Calculated properties

pyrrole adsorbed on bare cubic TaN(100), distorted, coverage 0.65 × 10¹⁴ cm⁻², molecular state by r²SCAN+rVV10 (remark: the thin slab distorts; the surface is metastable, as it has a lower form) → d_min(C_ads-Ta_surf) 2.29 Å, d_min(N_ads-Ta_surf) 2.27 Å, largest adsorption-induced change in C-N bond length 0.180 Å, largest change in C-C bond length on adsorption 0.107 Å, largest adsorption-induced change in C-H bond length 0.019 Å
loss of one H atom from adsorbed CHCHCCH2O to the Ru(10-15) surface, leaving CHCHCCHO* and H* by RPBE//rev-vdW-DF2 → Ea from the adsorbed reactant 0.52 eV
dissociative ionization of gaseous Rh(NH2)2 by electron impact to give Rh(NH2) + NH2⁺ + 2 e⁻ by CCSD(T)//ωB97X-D3(BJ) (remark: not checked against measurements) → thermodynamic energy threshold E_thr at 0 K 14.13 eV
acetylacetonate dissociation into CH3CCHC(CH3)O and O on the Al/Rh-terminated (110) surface of RhAl, acac: acetylacetonate by harmonic transition-state theory on r²SCAN+rVV10//rev-vdW-DF2 (remark: the same calculation in rev-vdW-DF2 missed its lab check on barriers) → log₁₀ of the forward rate constant kf (s⁻¹) at 200 °C 8.7, log₁₀ of the forward rate constant kf (s⁻¹) at 300 °C 9.4, log₁₀ of the forward rate constant kf (s⁻¹) at 400 °C 9.9, 300 °C reverse rate constant per site at unit coverages, log10(k/s⁻¹) 6.7
SiH2Cl2 adsorbed on Si-terminated C54-TiSi2(111) precovered with 10.3 Cl per nm², 1.36 nm² cell by rev-vdW-DF2 (remark: the surface itself rearranges; the layer rearranges into a lower form than its reference; an adsorbed state may be short-lived; the layer has a lower arrangement that the search missed; may include a further rebuilding of the surface) → net QTAIM charge on the adsorbate 0.00 e, work-function difference between the surface with and without the adsorbate -0.05 eV, highest-frequency harmonic mode of the adsorbate 2217 cm^-1
monoclinic indium gallium zinc oxide in P2/m, monoclinic, phosphorus substituting for oxygen, cation-ordered structure, O site coordinated by 2 Ga + 2 Zn, average distance 2.03 Å, total magnetic moment 1 μB for q = 0 and 0 μB for q = -1, metastable configuration for q = -1 by HISS (remark: one charge is never the lowest (negative U); such values missed their lab check) → vertical photoionization energy for electron emission from charge state -1 2.08 eV, photon energy of vertical emission on hole capture at charge -1, if radiative 1.96 eV
amorphous SiO_x network with stoichiometry x = 1.75 (represented by Si40O70), reaction Si-O + NH3 → Si-NH2 + H-O of one molecule with one Si-O bond, at one 1.63 Å bond picked as typical, with the attacked Si bonded to 3 O and 1 Si, and the leaving O to 2 Si at an angle of 144° to the bond, with the molecule beside it, before it reacts by r²SCAN+rVV10 (remark: the glass is a bond-switching model) → Bader charge on the attacked Si atom 2.58 e, atoms-in-molecules (AIM) net charge of the leaving oxygen -1.64 e, atoms-in-molecules (AIM) net charge of the molecule's nitrogen -1.20 e, QTAIM charge of the transferred H atom 0.40 e
cuprite red copper oxide, bismuth substituting for copper, atoms exchanged with reservoirs of the pure elements by r²SCAN with HSE06 band edges (remark: not converged with the cell's size; not checked against measurements) → formation energy with the Fermi level at midgap 1.24 eV, most stable charge state with the Fermi level at midgap 1 e